DFT results

At the GGA-PBEsol level, a pseudomorphic Ru overlayer on clean MgO(100) (remark: the same calculation in r2SCAN+rVV10 missed its lab check on wetting) shows an energy per atom to add monolayer 3 from the unstrained bulk metal of 0.89 eV.

According to r²SCAN+rVV10, Ti-doped m-ZrO2 (P21/c), 12.5 cat% Ti (in-plane lattice fixed to the polar phase's (001) plane at +2% biaxial strain, most stable orientation of this phase, one Zr28Ti4O64 special quasirandom structure) has a mean Born effective charge of Ti of 5.20 e, a mean Born effective charge of Zr of 5.34 e and a mean Born effective charge of O of -2.66 e.

According to detailed balance with unit sticking on RPBE//rev-vdW-DF2, MoOF4 adsorbed on the Mo (110) facet (remark: the same calculation in rev-vdW-DF2 missed its lab check on binding energies) has a log10 of the desorption rate constant in s⁻¹ (200 °C) of -3.1, a log10 of the desorption rate constant in s⁻¹ (300 °C) of 0.5 and a log10 of the desorption rate constant in s⁻¹ (400 °C) of 3.0.

At the DD-PBE0 on HSE06 geometries level, C_{La} in hexagonal lanthanum oxide (charge +3, spin 1, about C1 symmetry, nucleus: La with 7 O at 2.32 to 2.70 Å, 2.7 Å from the atom with the most spin) (remark: a lower, rearranged state exists; not fully relaxed) shows a net spin on the atom (in its Voronoi cell) of 0.012 electrons.

At the HISS level, chlorine incorporated in place of oxygen in the amorphous InGaZnO4 network (at an O site originally bonded to In at 2.06 Å, Zn at 2.16 Å, In at 2.21 Å, In at 2.24 Å, Fermi level at the conduction band minimum, against ½Cl2 and ½O2) (remark: a learned potential made the glass; not checked against measurements; one site in one model; includes a lasting rearrangement of the glass) shows a formation energy (charge +1) of 2.22 eV.

At the r²SCAN+rVV10 level, the reaction Si-O + HF → Si-F + H-O of one molecule with one Si-O bond in amorphous SiO2 with one OH group per six Si atoms (Si36O75H6 model) (at one typical 1.62 Å bond of the attacked SiO4 unit, leaving O shared by 2 Si with a bond angle of 142°, product-state values) (remark: the glass is a bond-switching model) shows a distance from the attacked Si to the leaving O of 2.72 Å, a distance from the attacked Si to the molecule's F of 1.59 Å, a distance from the molecule's F to the transferred H of 3.25 Å and a distance from the leaving O to the transferred H of 0.97 Å.

According to PBEsol ΔSCF on r²SCAN+rVV10 geometries, a C atom (bonded to F and 2 C, and to Ir of the surface; one of 2 alike) of intact adsorbed hexafluorobutadiene on O-covered Ir(111) (0.25 ML, fcc sites, 2×2) (surface coverage 0.98 nm⁻²) (remark: not checked against measurements; at best metastable, as a reacted form is lower; a bond of the surface opens) has a core-level C 1s binding-energy shift (relative to C bonded to 2 C and F in gaseous C4F6, after adding the adsorbate-free surface's work function) of -2.04 eV.

At the transition-state theory on optB88-vdW//r²SCAN+rVV10 level, the reaction MoCl5 → MoCl5* (between the inhibitors) at a full inhibitor layer of trimethoxy(propyl)silane (bound by Si(nPr)(OMe)3 → SiC6H15O3* + ½ H2; 1.8 per nm²) on bare Pt(111) slab (1.67 nm² supercell, gas pressure 10 Pa) (remark: not checked against measurements; from a constrained structure, not a true saddle; its electronic state is in doubt; the adsorbed precursor is ionized, so this holds only at about one per cell; the inhibitors move aside, over an unknown barrier; the product can fall back, so it assumes a further step that takes 1 s; the top may be a constrained point on the way into the layer; with estimated vibrations) shows a log10 of the net rate per site in s⁻¹, ignoring competing reactions (250 °C) of -1.4, a log10 of the net rate per site in s⁻¹, ignoring competing reactions (400 °C) of -4.1 and a log10 of the net rate per site in s⁻¹, ignoring competing reactions (550 °C) of -5.8.

At the r²SCAN+rVV10 level, ZnMe2 adsorbed on α-cristobalite SiO2(101) with 4.9 single silanols per nm² (undissociated, 0.61 molecules/nm²) shows a shortest bond from adsorbate Zn to surface O of 2.37 Å and a largest change in Zn-C bond length on adsorption of 0.029 Å.

At the PBEsol on r²SCAN geometries level, Cr replacing Ti at the I2 fault, (0001) plane, in hexagonal Ti (titanium) in P6_3/mmc (remark: not checked against measurements; this method finds another magnetic state) shows a segregation energy (on the site nearest the fault plane, negative if bound) of -0.006 eV and a segregation energy (on the lowest site near the fault, negative if bound) of -0.079 eV.

According to PW6B95-D3(BJ)//ωB97X-D3(BJ), the reactant complex of the gas-phase reaction Al(CH3CH(CH3)O)(CH3)2 + SiH3OH → Al(CH3CH(CH3)O)(OSiH3)(CH3) + CH4 (singlet; second reactant: a molecular model of a lone silanol, in its smallest model; surface modeled: silica) (remark: not checked against measurements) has an enthalpy at 298 K relative to the separated reactants of -101.7 kJ/mol.

At the transition-state theory on rev-vdW-DF2//r²SCAN+rVV10 level, acetylacetone (enol) adsorbed on amorphous Si3N4 with 4.3 NH2 and 4.3 NH per nm² (1.16 nm² cell, gas at 10 Pa) (remark: not checked against measurements; one patch of a glass that a learned potential made; the slab has a lower form) shows a log10 of the equilibrium fractional coverage by the intact molecule, ignoring reactions (250 °C) of -7.7.

According to harmonic transition-state theory on RPBE//rev-vdW-DF2, the reaction NH3* + Cl* → NH2* + HCl* on the Co/Si-terminated CoSi(100) surface has a log10 of the forward rate constant in s⁻¹ (200 °C, per site at unit coverages) of 0.7, a log10 of the forward rate constant in s⁻¹ (300 °C, per site at unit coverages) of 2.8, a log10 of the forward rate constant in s⁻¹ (400 °C, per site at unit coverages) of 4.2 and a log10 of the backward rate constant in s⁻¹ (300 °C, per site at unit coverages) of 10.4.

At the HSE06 + Boltzmann transport with a constant mean free path level, hexagonal Zr5ZnSb3 in P6_3/mcm (after r2SCAN structural relaxation) (remark: not checked against measurements) shows a transverse orbital magnetoresistance Δρ/ρ (averaged over three axes, with field times mean free path at 100 T nm) of 4.1 %, a transverse orbital magnetoresistance Δρ/ρ (averaged over three axes, with field times mean free path at 1000 T nm) of 50 %, a longitudinal orbital magnetoresistance Δρ/ρ (averaged over three axes, with field times mean free path at 100 T nm) of 1.9 % and a longitudinal orbital magnetoresistance Δρ/ρ (averaged over three axes, with field times mean free path at 1000 T nm) of 21 %.

According to transition-state theory on PBE0-D3(BJ), the gas-phase reaction Cd(OMe)2 → CdH(OMe) + HCHO (remark: not checked against measurements) has a log10 of the high-pressure rate constant in s⁻¹ (200 °C) of -3.2, a log10 of the high-pressure rate constant in s⁻¹ (300 °C) of -0.4 and a log10 of the high-pressure rate constant in s⁻¹ (400 °C) of 1.7.

According to ωB97M-V/SMD//B3LYP-D4 with no outer waters, [Al(C6H16NO3)(OH)(H2O)4]³⁺(aq) (octahedral, singlet, ligand bound by 1 alcohol OH, protonated at alcohol O ×2, amine N and coordinated alcohol O; ligand, in any protonation state: triethanolamine) has a Wiberg bond order from Al to the ligand's alcohol OH of 0.33, a Wiberg bond order from Al to hydroxide of 0.53, a lowest Wiberg bond order from Al to water of 0.34 and a highest Wiberg bond order from Al to water of 0.38.

At the r²SCAN + Boltzmann transport level, Pmmn Cu3Al(100) under a thin melt-quenched Al2O3 layer (layer of 49 atoms per nm², mean of 2 samples, 92 Å² surface cell, with the a axis shorter than b) (remark: this method missed its lab check on pure metals; a learned potential made the layer) shows a diffuseness 1 - p of electron scattering (share of drift momentum lost, 0 if specular) of 0.700, an added resistivity times thickness per surface of a thick film (averaged over current directions) of 11.72 μΩ cm nm, an added resistivity times thickness per surface of a thick film (current along [001]) of 10.77 μΩ cm nm and an added resistivity times thickness per surface of a thick film (current along [010]) of 12.66 μΩ cm nm.

At the rev-vdW-DF2 level, an ordered monolayer of the thiol C12H26S (R-SH → RS* + H*, R = dodecyl, H* on a surface anion) on clean α-Al2O3(0001) surface (remark: not checked against measurements; a small difference, which magnifies errors) shows a reaction energy per added molecule (on going from 2.56 to 3.41 per nm², negative if favourable) of -2.3 eV and a reaction energy per added molecule (on going from 3.41 to 5.11 per nm², negative if favourable) of -2.3 eV.

At the GGA-PBEsol level, substitutional P on Si sites at the CoSi(001)/TiN(111) interface (B20 CoSi, Ti-terminated TiN) (1 solute per 1.15 nm², 6:15 surface unit cell match, twist angle 0°, TiN strain 1.5% and -2.4%) (remark: not checked against measurements; an idealized interface, with no sites tried inside the TiN; the interface was relaxed in a higher electronic state) shows a segregation energy from a substitutional site in bulk CoSi (negative if bound) (most stable site) of -0.87 eV.

At the rev-vdW-DF2 level, Ti(N(CH3)2)2Cp(NH) adsorbed on N/Ti-terminated TiN(100) (remark: some starts fell apart, so it may be short-lived) shows a longest C-C bond length within the adsorbate of 1.45 Å.

At the r²SCAN+rVV10 on rev-vdW-DF2 geometries level, an ordered monolayer of the thiol C11H24OS (R-SH → RS* + ½ H2, R = 11-hydroxyundecyl) on unmodified copper (100) (Γ = 3.94 molecules nm⁻², 1/cell) (remark: not checked against measurements) shows a work function of the uncoated surface of 4.69 eV.

According to r²SCAN+rVV10 with PBEsol's Born charges and ε∞, a perovskite cell of 4 SrTiO3 units with 3 of its strontium atoms replaced by barium (lowest arrangement found, (001) film at -3% biaxial strain, space group P4mm, pseudocubic axes a ≤ b, single domain at 0 K and fixed strain) (remark: this method missed its lab check; for one orientation of the dopants; the cell is polar, so this may be a frozen ferroelectric's response; omits the quantum motion that keeps real SrTiO3 non-polar) has a mean static permittivity of 56.6, a static permittivity normal to the film of 21.2, a static permittivity along a of 74.3, a static permittivity along b of 74.3 and a static permittivity along c of 21.2.

According to B3LYP-D4/C-PCM with no outer waters, the aqueous [InF2(H2O)4]⁺ ion (octahedral coordination, spin singlet) (remark: a structure keeps a stray imaginary mode) has a O-H bond length of the most positive H of 0.973 Å, a zero-point energy of 266.6 kJ/mol and a coordination number of In of 6.

According to GGA-PBEsol, the C vacancy in 4H-silicon carbide (4H phase, carbon k position, net charge +2 on the defect) (remark: from a small supercell, whose images affect the defect strongly; a lower structure may have been missed; this charge state may not be the stable one) has a distance from the vacant site to Si (the 3 nearest Si) of 1.99 Å and a distance from the vacant site to Si (the 4th nearest Si) of 2.06 Å.

At the ωB97M-V/SMD//B3LYP-D4 level, H2F3⁻-mediated Si–O bond scission in the SiO2 model cluster Si(OH)3-OSi(OH)3 in water (associative attack at 1 molar etchant, with 3 more water molecules included explicitly) (remark: this method missed its lab check; the change with temperature is unreliable) shows a Gibbs energy barrier at 80 °C (largest rise from the reactants or any minimum reached first) of 45.2 kJ/mol and a log10 of the Eyring rate per bond in s⁻¹ (80 °C, 1 mol/L of etchant) of 6.2.

According to HSE06 on r²SCAN geometries, the Shockley partial with its Burgers vector at 30° to the dislocation line in cubic GaP (gallium phosphide) in F-43m (Burgers vector 1/6⟨112⟩, line along ⟨110⟩, glide plane (111), core structure: glide set, with its core atoms paired along the line, dipole array with cores 19 Å apart) (remark: not checked against measurements) has a line energy (core, elastic and stacking fault parts, mean of the Ga and P cores) of 0.440 eV/Å.

At the scalar-relativistic CCSD(T) level, an isolated pair of neutral As and Rh atoms (lowest electronic state found, classical scattering by the repulsive part of the potential, by centre-of-mass energy) (remark: not checked against measurements) shows a momentum-transfer cross section (at 100 eV) of 4.37 Å², a momentum-transfer cross section (at 300 eV) of 2.85 Å², a momentum-transfer cross section (at 1000 eV) of 1.55 Å² and a momentum-transfer cross section (at 3000 eV) of 0.823 Å².

At the HSE06 on r²SCAN geometries level, an O atom (bonded to 3 Ga; 3.95 Å from the defect) at interstitial H (charge -1; as a hydroxyl; nearest metals Ga at 2.4 Å, Ga at 2.4 Å, In at 2.5 Å, In at 2.6 Å and Ga at 3.0 Å) in non-crystalline In-Ga oxide of metal composition In:Ga = 1:5 (remark: such values missed their lab check; a learned potential made the glass; metals trap two of the electrons, and in HSE06 such forms are almost never as stable as charge +1) shows a quadrupole coupling C_Q of ¹⁷O of 6.34 MHz.

At the PBEsol + transition-state theory with r²SCAN vibrations level, tetragonal W5Si3 (pentatungsten trisilicide) in I4/mcm (W excess of 0.2 at.%) (remark: the same calculation in r2SCAN missed its lab check on diffusion in compounds; leaves out a mechanism that could be faster; a lower path may exist) shows a Arrhenius activation energy at 300 °C of the net-transport (not tracer) diffusivity of Si (along c) of 1.67 eV, a log10 of the net-transport (not tracer) diffusivity of Si in cm²/s at 100 °C (along c) of -26.6, a log10 of the net-transport (not tracer) diffusivity of Si in cm²/s at 300 °C (along c) of -18.7 and a log10 of the net-transport (not tracer) diffusivity of Si in cm²/s at 400 °C (along c) of -16.6.

According to r²SCAN+rVV10, 3-hexyne adsorbed on Si(100)-(2×1), with one Cl on each dimer atom (undissociated, 0.85 molecules/nm²) (remark: at best metastable, as a reacted form is lower in r2SCAN+rVV10) has a shortest nonbonded distance from adsorbate H to surface Cl of 2.90 Å.

At the ωB97M-V/SMD//B3LYP-D4 level, the splitting of the Si–N linkage of Si(NHSiH3)(OSiH3)(OH)-NHSiH3 (a molecular model of silicon oxynitride) by the HF2⁻ anion in aqueous media (associative attack at 1 molar etchant, with 3 more water molecules included explicitly) (remark: this method missed its lab check) shows a Gibbs energy of the reactant complex relative to the separated reactants (25 °C) of 21.5 kJ/mol, a Gibbs energy of the first transition state relative to the separated reactants (Si-F forms, 25 °C) of 43.0 kJ/mol, a Gibbs energy of the first intermediate relative to the separated reactants (adduct, 25 °C) of 25.5 kJ/mol, a Gibbs energy of the second transition state relative to the separated reactants (2 H transfers, 25 °C) of 39.3 kJ/mol, a Gibbs energy of the second intermediate relative to the separated reactants (adduct, 25 °C) of 4.0 kJ/mol and a Gibbs energy of the third intermediate relative to the separated reactants (adduct, 25 °C) of 4.8 kJ/mol.

According to GGA-PBEsol, a lone S ad-atom on Ru(0001) (remark: not checked against measurements) has an adsorption energy from the free atom (negative if bound) of -6.299 eV.